transition-state theory on rev-vdW-DF2//r2SCAN+rVV10 run on amorphous SiO2 with 4.1 OH per nm², MoCl5 adsorbed on a full inhibitor layer of butyl(dimethylamino)dimethylsilane (bound by SiMe2(nBu)(NMe2) + H* → SiC6H15* + C2H7N; 2.1 per nm²), 1.45 nm² cell (remark: not checked against measurements; one patch of a glass that a learned potential made; the slab has a lower form; with estimated vibrations) finished: molecular desorption activation energy from the local Arrhenius slope at 400 °C = 0.46 eV, log10 of the molecular desorption rate constant in s⁻¹ at 250 °C = 12.1, log10 of the molecular desorption rate constant in s⁻¹ at 400 °C = 13.1
transition-state theory on r2SCAN+rVV10 run on non-crystalline Al₂O₃ with 7.2 surface OH groups per square nanometer, MoCl5 adsorbed on a full inhibitor layer of butyl(dimethylamino)dimethylsilane (bound by SiMe2(nBu)(NMe2) + H* → SiC6H15* + C2H7N; 2.7 per nm²), 1.11 nm² periodic slab model (remark: not checked against measurements; one patch of a glass that a learned potential made; the slab has a lower form; with estimated vibrations) finished: molecular desorption activation energy from the local Arrhenius slope at 400 °C = 0.50 eV, log10(A_des / s⁻¹) for molecular desorption at 400 °C = 16.5, log10 of the molecular desorption rate constant in s⁻¹ at 250 °C = 11.7, log10 of the molecular desorption rate constant in s⁻¹ at 400 °C = 12.8
transition-state theory on rev-vdW-DF2//r2SCAN+rVV10 run on bare Cu(111), AlCl3 adsorbed on a full inhibitor layer of butanethiol (bound by BuSH → C4H9S* + ½ H2; 6.1 per nm²), less one molecule per cell,, 1.48 nm² cell (remark: not checked against measurements; the adsorbed precursor has a lower state, perhaps behind a barrier; with estimated vibrations) finished: molecular desorption activation energy from the local Arrhenius slope at 250 °C = 0.36 eV, log10 of the molecular desorption rate constant in s⁻¹ at 150 °C = 11.7, log10 of the molecular desorption rate constant in s⁻¹ at 250 °C = 12.6
transition-state theory on r2SCAN+rVV10 run on bare (110) face of tungsten, tetrakis(dimethylamido)molybdenum adsorbed, 1.13 nm² periodic slab model (remark: a lower, reacted state exists; the adsorbed molecule has a nearly broken bond) finished: molecular desorption activation energy from the local Arrhenius slope at 250 °C = 4.80 eV, log10(A_des / s⁻¹) for molecular desorption at 250 °C = 23.0, log10 of the molecular desorption rate constant in s⁻¹ at 150 °C = -34.2, log10 of the molecular desorption rate constant in s⁻¹ at 250 °C = -23.3, log10 of the molecular desorption rate constant in s⁻¹ at 350 °C = -15.9, log10 of the molecular desorption rate constant in s⁻¹ at 450 °C = -10.5
transition-state theory on optB88-vdW//r2SCAN+rVV10 run on bare (0001) face of ruthenium, tricarbonyl(2,3-dimethylbutadiene)ruthenium adsorbed on a full inhibitor layer of aniline (bound by aniline → C6H6N* + ½ H2; 1.9 per nm²), less one molecule per cell,, 1.57 nm² periodic slab model (remark: not checked against measurements; with estimated vibrations) finished: molecular desorption activation energy from the local Arrhenius slope at 250 °C = 3.48 eV, log10 of the molecular desorption rate constant in s⁻¹ at 150 °C = -21.6, log10 of the molecular desorption rate constant in s⁻¹ at 250 °C = -13.7, log10 of the molecular desorption rate constant in s⁻¹ at 350 °C = -8.3
transition-state theory on rev-vdW-DF2//r2SCAN+rVV10 run on TiN(100) (clean surface), MoO2Cl2 adsorbed on a full inhibitor layer of trimethoxy(phenyl)silane (bound by SiPh(OMe)3 → SiC8H11O2* + CH3O*; 1.1 per nm²), less one molecule per cell,, 1.78 nm² periodic slab model (remark: not checked against measurements; with estimated vibrations) finished: molecular desorption activation energy from the local Arrhenius slope at 400 °C = 4.33 eV, log10 of the molecular desorption rate constant in s⁻¹ at 250 °C = -22.6, log10 of the molecular desorption rate constant in s⁻¹ at 400 °C = -13.3, log10 of the molecular desorption rate constant in s⁻¹ at 550 °C = -7.4
transition-state theory on optB88-vdW//r2SCAN+rVV10 run on non-crystalline HfO₂ with 6.7 surface OH groups per square nanometer, hexanethiol adsorbed, 1.19 nm² periodic slab model (remark: not checked against measurements; one patch of a glass that a learned potential made) finished: molecular desorption activation energy from the local Arrhenius slope at 250 °C = 1.26 eV, log10 of the molecular desorption rate constant in s⁻¹ at 150 °C = 3.1, log10 of the molecular desorption rate constant in s⁻¹ at 250 °C = 6.0, log10 of the molecular desorption rate constant in s⁻¹ at 350 °C = 7.9, log10 of the molecular desorption rate constant in s⁻¹ at 450 °C = 9.3
transition-state theory on rev-vdW-DF2//r2SCAN+rVV10 run on amorphous TiO2 with 4.1 OH per nm², H2O adsorbed on a full inhibitor layer of trimethoxy(propyl)silane (bound by Si(nPr)(OMe)3 + H* → SiC5H13O2* + CH4O; 2.0 per nm²), 1.46 nm² cell (remark: r2SCAN+rVV10 missed its lab check on layers' densities and losses; one patch of a glass that a learned potential made; the reference surface relaxed to a lower form) finished: molecular desorption activation energy from the local Arrhenius slope at 250 °C = 0.63 eV, log10 of the molecular desorption rate constant in s⁻¹ at 150 °C = 8.6, log10 of the molecular desorption rate constant in s⁻¹ at 250 °C = 10.0, log10 of the molecular desorption rate constant in s⁻¹ at 350 °C = 11.0, log10 of the molecular desorption rate constant in s⁻¹ at 450 °C = 11.7
transition-state theory on r2SCAN+rVV10 run on amorphous Si3N4 with 4.3 NH2 and 4.3 NH per nm², MoCl5 adsorbed on a full inhibitor layer of butylamine (bound by BuNH2 → C4H11N*; 1.7 per nm²), 1.16 nm² cell (remark: not checked against measurements; one patch of a glass that a learned potential made; the slab has a lower form; with estimated vibrations) finished: molecular desorption activation energy from the local Arrhenius slope at 400 °C = 2.41 eV, log10(A_des / s⁻¹) for molecular desorption at 400 °C = 19.1, log10 of the molecular desorption rate constant in s⁻¹ at 250 °C = -4.2, log10 of the molecular desorption rate constant in s⁻¹ at 400 °C = 1.0, log10 of the molecular desorption rate constant in s⁻¹ at 550 °C = 4.3
transition-state theory on rev-vdW-DF2//r2SCAN+rVV10 run on bare Mo(110), tricarbonyl(cycloheptatriene)molybdenum adsorbed on a full inhibitor layer of bis(dimethylamino)dimethylsilane (bound by SiMe2(NMe2)2 → SiC6H17N2* + ½ H2; 2.0 per nm²), less one molecule per cell,, 1.54 nm² cell (remark: not checked against measurements; the adsorbed molecule has taken so much charge that it has all but reacted; with estimated vibrations) finished: molecular desorption activation energy from the local Arrhenius slope at 250 °C = 5.35 eV, log10 of the molecular desorption rate constant in s⁻¹ at 150 °C = -42.4, log10 of the molecular desorption rate constant in s⁻¹ at 250 °C = -30.2, log10 of the molecular desorption rate constant in s⁻¹ at 350 °C = -22.0
transition-state theory on rev-vdW-DF2//r2SCAN+rVV10 run on amorphous WO3 with 4.1 OH per nm² (a model of tungsten's native oxide), MoCl5 adsorbed on a full inhibitor layer of butylphosphonic acid (bound by BuPO3H2 + OH* → PC4H10O3* + H2O; 1.4 per nm²), 1.46 nm² cell (remark: not checked against measurements; one patch of a glass that a learned potential made; with estimated vibrations) finished: molecular desorption activation energy from the local Arrhenius slope at 400 °C = 0.62 eV, log10 of the molecular desorption rate constant in s⁻¹ at 250 °C = 11.2, log10 of the molecular desorption rate constant in s⁻¹ at 400 °C = 12.6